Simulation summary

amorphous In-Zn oxide (In:Zn = 2:1), O atom (bonded to 3 In; to 3 In and 1 Zn without the defect; 3.72 Å from the defect) at an O vacancy (charge +2; the missing O was bonded to 3 In; nearest metals In at 2.3 Å, In at 2.3 Å, In at 2.4 Å, Zn at 3.1 Å and In at 3.6 Å) by r2SCAN (remark: such values missed their lab check; a learned potential made the glass) -> electric quadrupole coupling constant C_Q of the O-17 nucleus 5.14 MHz, EFG tensor asymmetry 0.12
In-Ga-O in the amorphous phase (In:Ga at. ratio 3:1), O atom (bonded to 3 In and 1 Ga; 3.00 Å from the defect) at an O vacancy holding one H (charge +1; as H on metal; the missing O was bonded to 4 In; nearest metals In at 2.2 Å, In at 2.4 Å, In at 2.6 Å, In at 2.7 Å and Ga at 2.9 Å) by r2SCAN (remark: such values missed their lab check; a learned potential made the glass) -> electric quadrupole coupling constant C_Q of the O-17 nucleus 1.76 MHz, EFG tensor asymmetry 0.65